According to r2SCAN-L, 2H-niobium ditelluride has a mean density of states in a window of roughly ±0.2 eV centred on E$_F$ of 1.047 states/eV per atom.
According to DFT (PBEsol), YZnGa in Imm2 (-3% uniaxial strain parallel to [001]) has a mean density of states in a window of roughly ±0.2 eV centred on E$_F$ of 0.624 states/eV per atom, an energy relative to the unstrained structure of 7.046 meV per atom and a σ$_{uniaxial}$ (tensile > 0) of -3.650 GPa.
At the DFT (r2SCAN) level, La$_2$Pd$_4$Al$_3$Si in P$\bar{4}$m2 (remark: doubtful) shows a mean density of states in a window of roughly ±0.2 eV centred on E$_F$ of 0.577 states/eV per atom.
At the r2SCAN+rVV10 level, CoNi$_3$GeSi$_3$ in R3 shows a mean density of states in a window of roughly ±0.2 eV centred on E$_F$ of 0.303 states/eV per atom.